When Si at the Σ3 (112) coherent twin (symmetric tilt about [1-10]) in bcc Mo (substituting for Mo, 2.74 solute atoms per nm²) is calculated with r2SCAN + Landauer transport (remark: this method missed its lab check on pure metals' clean boundaries; may not be converged), the increase in resistance-area product over the clean boundary is 0.286 fΩ m², the specific resistance is 0.947 fΩ m², the average reflection probability R is 53.2 % and the Landauer–Büttiker conductance per unit area is 0.5615 ×10¹⁵ S/m². When Mo substituting for Ru at the Σ3 (112)[1-10] symmetric tilt grain boundary in CsCl-type RuAl (4.59 solute atoms per nm²) is calculated with r2SCAN + Landauer transport (remark: this method missed its lab check on pure metals' clean boundaries; the solute changed the boundary's structure; may not be converged), the increase in resistance-area product over the clean boundary is 0.758 fΩ m², the specific resistance is 1.41 fΩ m², the average reflection probability R is 65.9 % and the Landauer–Büttiker conductance per unit area is 0.4663 ×10¹⁵ S/m². When B-doped Σ5 (310)[001] symmetric tilt grain boundary in fcc Cu (interstitial, 2.47 solute atoms per nm²) is calculated with r2SCAN + Landauer transport (remark: this method missed its lab check on pure metals' clean boundaries; may not be converged), the increase in resistance-area product over the clean boundary is 0.076 fΩ m², the specific resistance is 0.229 fΩ m², the average reflection probability R is 20.8 % and the Landauer–Büttiker conductance per unit area is 0.9070 ×10¹⁵ S/m². When the Al-doped Σ3 (112)[1-10] symmetric tilt grain boundary of fcc Ir (substituting for Ir, 5.52 solute atoms per nm²) is calculated with PBEsol + spin-orbit coupling + Landauer transport (remark: the same calculation in r2SCAN missed its lab check on pure metals' clean boundaries; may not be converged), the increase in resistance-area product over the clean boundary is 0.175 fΩ m², the specific resistance is 0.777 fΩ m², the average reflection probability R is 59.6 % and the Landauer–Büttiker conductance per unit area is 0.7677 ×10¹⁵ S/m². When H at the (10-11)[1-210] symmetric tilt grain boundary in hcp Ru (interstitial, 7.6 solute atoms per nm²) is calculated with PBEsol + Landauer transport (remark: the same calculation in r2SCAN missed its lab check on pure metals' clean boundaries), the increase in resistance-area product over the clean boundary is 0.076 fΩ m², the specific resistance is 0.360 fΩ m², the average reflection probability R is 36.8 % and the Landauer–Büttiker conductance per unit area is 1.022 ×10¹⁵ S/m². We ran r2SCAN + Landauer transport on substitutional Sn on Si sites at the Σ11 (113)[1-10] STGB in fluorite CoSi2 (2.13 solute atoms per nm²) (remark: this method missed its lab check on pure metals' clean boundaries; may not be converged) and found that its increase in resistance-area product over the clean boundary is 0.030 fΩ m², its specific resistance is 2.02 fΩ m², its average reflection probability R is 61.8 % and its Landauer–Büttiker conductance per unit area is 0.3065 ×10¹⁵ S/m². We ran r2SCAN + Landauer transport on N at the Σ11 (113) symmetric tilt boundary about [1-10] in fcc Rh (interstitial, 2.78 solute atoms per nm²) (remark: this method missed its lab check on pure metals' clean boundaries; may not be converged) and found that its increase in resistance-area product over the clean boundary is 0.081 fΩ m², its specific resistance is 0.275 fΩ m², its average reflection probability R is 39.3 % and its Landauer–Büttiker conductance per unit area is 1.432 ×10¹⁵ S/m². We ran LAK + Landauer transport on C at the asymmetric 104° grain boundary (2 -3 5)/(-1 0 -1) in MnP-type NiSi (lowest arrangement found, 3.16 solute atoms per nm²) (remark: the same calculation in r2SCAN missed its lab check on pure metals' clean boundaries; the solute changed the boundary's structure; a lower structure may exist; may depend on the cell's size; may not be converged) and found that its increase in resistance-area product over the clean boundary is 0.31 fΩ m², its specific resistance is 2.32 fΩ m², its mean reflection coefficient for electrons arriving from the (2 -3 5) grain is 56.5 %, its mean reflection coefficient for electrons arriving from the (-1 0 -1) grain is 59.5 % and its Landauer–Büttiker conductance per unit area is 0.2498 ×10¹⁵ S/m². We ran LAK + Landauer transport on the Σ9(221)[1-10] STGB in CsCl-type NiAl with Cl substituted for Al (1.35 solute atoms per nm²) (remark: the same calculation in r2SCAN missed its lab check on pure metals' clean boundaries; a lower structure may exist; may not be converged) and found that its increase in resistance-area product over the clean boundary is 0.020 fΩ m², its specific resistance is 1.20 fΩ m², its average reflection probability R is 56.0 % and its Landauer–Büttiker conductance per unit area is 0.4654 ×10¹⁵ S/m². When Ag replacing Ti at the (011) twin boundary of C54-type TiSi2 (0.88 solute atoms per nm², with a the shortest axis and c the longest) is calculated with r2SCAN + Landauer transport (remark: this method missed its lab check on pure metals' clean boundaries; may not be converged), the increase in resistance-area product over the clean boundary is 0.457 fΩ m², the specific resistance is 1.28 fΩ m², the average reflection probability R is 44.0 % and the Landauer–Büttiker conductance per unit area is 0.3427 ×10¹⁵ S/m². When the B interstitial at the Σ5 (310)[001] symmetric tilt GB of L12 Al3Sc (0.95 solute atoms per nm²) is calculated with r2SCAN + Landauer transport (remark: this method missed its lab check on pure metals' clean boundaries; may not be converged), the increase in resistance-area product over the clean boundary is 0.14 fΩ m², the specific resistance is 1.93 fΩ m², the average reflection probability R is 52.8 % and the Landauer–Büttiker conductance per unit area is 0.2735 ×10¹⁵ S/m². When the oxygen-containing Σ = 7 (321)[-111] symmetrical tilt boundary in body-centred cubic W (interstitial, 2.66 solute atoms per nm²) is calculated with PBEsol + spin-orbit coupling + Landauer transport (remark: the same calculation in r2SCAN missed its lab check on pure metals' clean boundaries; may not be converged), the increase in resistance-area product over the clean boundary is 0.45 fΩ m², the specific resistance is 1.74 fΩ m², the average reflection probability R is 57.4 % and the Landauer–Büttiker conductance per unit area is 0.3303 ×10¹⁵ S/m².